Within HSE06 on r2SCAN geometries, an In atom (bonded to 5 O at 2.07 to 2.36 Å) in amorphous oxide of In and Ga in the atomic ratio 3:1 (quenched, defect-free, sample ID 5) (remark: such values missed their lab check, which had only other elements; a learned potential made the glass) is found to have a quadrupole coupling C_Q of ¹¹⁵In of 273 MHz.